Computed values

crystal, space group, case, method, remark, net spin magnetisation per cell [μB], largest single-site spin moment (m_max) [μB]
LiC, Immm, "point defect Ga_{C}, substitution level 1/16", PW91, -, 1, 0.401
zincblende mercury telluride, -, "point defect Bi_{Te}, x_Bi = 12.5%", AM05, doubtful: the smearing may have much effect on the result, 0.014, 0.002